compound & symmetry & system & theory & remark & result \\
\hline
gaseous Ga(C9H15O2)3 (C9H15O2 has SMILES CCCCC(C(C)=O)=C(C)[O-]) & - & from the crystal with space group P-1, Z = 2 per primitive cell, hypothetical packing taken from the Co analogue & rev-vdW-DF2 & - & dipole moment 1.89 D; mean Ga-O bond length 1.971 Å \\
pristine W(211) & - & recoil ejection of W from the surface, surface-normal outward recoil of the topmost W (8 W-W bonds to the surface), lateral cell 0.98 nm², 0 K & DFT (r2SCAN) & this method missed its lab check on differences between elements' cohesive energies; the free atom's calculated spin isn't the real one's & frozen-atom removal energy (to take neutral W far away with every atom frozen) 9.61 eV \\
amorphous In-Ga mixed oxide with a molar In-to-Ga ratio of 1:5 & - & O atom (neighbours Ga at 1.86 Å (which has 4 O), Ga at 1.92 Å (5 O), In at 2.12 Å (5 O); 3.59 Å from the defect) at an O vacancy (charge 0; the missing O was bonded to 1 In and 2 Ga; nearest metals Ga at 1.5 Å, In at 1.8 Å, Ga at 2.3 Å, Ga at 3.2 Å and Ga at 3.4 Å) & HSE06 on r²SCAN geometries & such values missed their lab check; a learned potential made the glass; the sign means little, as η is near 1 & quadrupole coupling C_Q of ¹⁷O 2.99 MHz; field-gradient asymmetry η 1 \\
α-Al2O3 & - & lanthanum-hydrogen pair (La_{Al}–H_{i}), charge 0, spin 1/2, about C1 symmetry, nucleus: Al with 6 O at 1.86 to 1.98 Å and 1 H at 1.90 Å, 1.9 Å from the atom with the most spin & DD-PBE0 on HSE06 geometries & this charge is never the stable one; the isotropic part lacks core polarization & isotropic ²⁷Al hyperfine coupling a -30.5 MHz; axial ²⁷Al hyperfine coupling b (A∥ = a + 2b) 3.35 MHz \\
amorphous Ga-Zn mixed oxide with a molar Ga-to-Zn ratio of 5:1 & - & O atom (bonded to 3 Ga; 2.73 Å from the defect) (the lower in coupling of 2 such) at an O vacancy with one H 2.9 Å away (charge -1; as H on metal; the missing O was bonded to 3 Ga; the metals nearest to the vacant site are Ga at 1.5 Å, Ga at 1.6 Å, Ga at 2.1 Å, Ga at 3.1 Å and Ga at 3.5 Å) & HSE06 on r²SCAN geometries & such values missed their lab check; a learned potential made the glass; metals trap two of the electrons & quadrupole coupling C_Q of ¹⁷O 5.53 MHz \\
CH3CC* → CH2CC* + H* on Al/Cu-terminated η2-CuAl(001) (axes b < c < a) & - & - & optB88-vdW//rev-vdW-DF2 & the same calculation in rev-vdW-DF2 missed its lab check & activation barrier from the adsorbed reactant 1.41 eV \\
monoclinic ZrO2 & P21/c & carbon-niobium pair (C_{O}–Nb_{Zr}), most stable geometry for each charge state & DFT (r2SCAN) & not checked against measurements & lowest principal value of the elastic dipole (positive if it expands the crystal) (charge -1, Fermi level at the valence band top) -1.1 eV; middle principal value of the elastic dipole (positive if it expands the crystal) (charge -1, Fermi level at the valence band top) 1.4 eV; highest principal value of the elastic dipole (positive if it expands the crystal) (charge -1, Fermi level at the valence band top) 5.0 eV \\
2H-WSe2 (P63/mmc) with Cl on 2.08% of the Se sites (6.7×10²⁰ cm⁻³) & - & bulk layered crystal, periodic array of neutral dopants, at the undoped r2SCAN+rVV10 lattice, no spin-orbit coupling & HSE06 on r²SCAN+rVV10 geometries & this method missed its lab check & calculated change in the band gap (undoped host with as many electrons in jellium) -0.016 eV \\
Cu on the Co sublattice at the coincidence-site interface of B20 CoSi(001) and O-terminated α-quartz SiO2(0001) & - & most compressed Co site substituted (one solute per 1.54 nm²), 8:7 commensurate cells, misorientation 0°, SiO2 strains 2.9% and 1.8% & DFT (r2SCAN) & not checked against measurements; an idealized interface, with no sites tried inside the SiO2; the partner has distorted; r2SCAN probably overstates its magnetism; the host has moments that may be an artifact; the interface was relaxed in a higher electronic state & segregation energy from a substitutional site in bulk CoSi (negative if bound) 0.36 eV \\
ordered Hf0.5Zr0.5O2 & Pc & aluminum-lanthanum pair (Al_{Hf}–La_{Hf}), polar orthorhombic phase, Hf and Zr in alternate (001) planes, charge -1, spin 1/2, about C1 symmetry, nucleus: Zr with 7 O at 2.02 to 2.28 Å, 2.28 Å from the atom with the most spin & DD-PBE0 on HSE06 geometries & this charge is never the stable one & quadrupole coupling eQVzz/h of ⁹¹Zr -35.4 MHz; net spin on the atom (in its Voronoi cell) -0.007 electrons \\
GaAs & F-43m & Ga-site Au in the core of the 90° Ga-core Shockley partial, Burgers vector 1/6⟨112⟩, line along ⟨110⟩, glide plane (111), core structure: glide set, with the double-period reconstruction, one defect per 16.0 Å of line & DFT (r2SCAN) & this method missed its lab check in Si & binding energy to the dislocation (positive if they attract, Fermi level at mid-gap, charge 0 at the core and -1 in the bulk) 1.30 eV; binding energy to the dislocation (positive if they attract, charge +1) 1.69 eV; binding energy to the dislocation (positive if they attract, charge 0) 1.51 eV \\
a single Mo adatom on Pt(111) with a quarter monolayer of I & - & - & r²SCAN+rVV10 & this method missed its lab check on metal adatoms; functionals disagree on its spin; the slab's magnetism may be an artefact; the added element's arrangement is assumed & adsorption energy from the free atom (negative if bound) -5.438 eV \\
P42/nmc tetragonal Hf0.75Zr0.25O2, Al on 6.25% of cation sites, compensating O vacancies on 1.56% of O sites & - & relaxed lattice parameters and positions (zero stress), one Hf23Zr7Al2O63 SQS, no configurational averaging & HSE06 on r²SCAN+rVV10 geometries & the same calculation in r2SCAN+rVV10 missed its lab check; the tetragonal cell is distorted, and is tetragonal only on average & energy relative to the polar Pca21 phase 21.0 meV per formula unit \\
OH-terminated α-cristobalite SiO2(101) with 4.9 OH nm⁻² as single silanols & - & reaction O-H* + O-AlMe(OiPr)* → (O)2Al(OiPr)* + CH4 (later ligand exchange; following O-H* + AlMe2(OiPr) → O-AlMe(OiPr)* + CH4; the grafted Al is bonded to one O and one OH of the surface), simulation cell of area 1.63 nm² & HSE06-D3(BJ)//r²SCAN+rVV10 with a ωB97M-V cluster correction & not checked against measurements & reaction energy (to the separated products) -0.55 eV; reaction energy (to the adsorbed products, before desorption) -0.71 eV; desorption energy of the gaseous product 0.17 eV \\
Re3 cluster on freestanding monolayer MoS2 with one in 16 top S atoms missing & - & most stable horizontal arrangement & r²SCAN+rVV10 & the flat form isn't level & shortest Re-Re distance within the cluster 2.29 Å; shortest distance to a surface S atom 2.25 Å; net Bader charge on the cluster 0.84 e; net Hirshfeld spin moment on the cluster 0.8 μB; adhesion energy against the free cluster frozen in this shape (positive if bound) 7.74 eV \\
Hf & P63/mmc & titanium diffusion via vacancies, substitutional on the Hf site, paired with V_Hf & PBEsol on r²SCAN geometries & the same calculation in r2SCAN missed its lab check on differences between solutes & activation energy of diffusion with equilibrium vacancies 3.33 eV; activation energy of diffusion at a fixed vacancy concentration 0.98 eV \\